First-principles data

- one Mg atom on free-standing monolayer 1H-MoTe2 with two Te vacancies, one in each face and as close as they can be, at its deepest site: r2SCAN+rVV10 (remark: at its deepest site the atom has taken the place of one Mo, which it pushed off) distance from the sheet's mid-plane 0.00 Å, Bader charge of Mg 1.47 e, Hirshfeld moment of Mg 0.00 μB, net spin moment 0.0 μB, shortest Mg-Mo distance 2.72 Å
- one H atom on free-standing graphene with a divacancy, where it lands: r2SCAN+rVV10 distance from the sheet's mid-plane 1.28 Å, Bader charge of H 0.10 e, magnetic moment in the PAW sphere of H 0.00 μB, shortest distance from the guest H to the sheet's C 1.10 Å, largest displacement of an atom of the sheet 0.35 Å, net spin moment 0.00 μB
- single In atom on suspended 1H-MoS2 monolayer with a nearest opposite-face pair of S vacancies at 4% biaxial tension, at the saddle point for penetration through the sheet: r2SCAN+rVV10 (remark: the saddle is unconfirmed) distance from the sheet's mid-plane 1.31 Å, Bader charge of In 0.27 e, Hirshfeld moment of In 0.19 μB, net spin moment 3 μB, shortest In-Mo distance 2.71 Å, deformation energy of the sheet 2.49 eV
- one Zr atom on free-standing pristine monolayer InSe, where it lands: r2SCAN+rVV10 (remark: this method missed its lab check) distance from the sheet's mid-plane 4.38 Å